Formula  Symmetry  Case  Theory  RPBE ΔE_ads(*N) [eV]
RbNpO3  Pm-3m  (100) surface  RPBE  4.69
Th5GeSe4  I4/m, #87  -  RPBE  -1.11
Eu2Zn2P3  C2/m  (10-1) surface  RPBE  1.04
AgCuGa2O4  P-6m2, #187  (11-20) surface  RPBE  2.46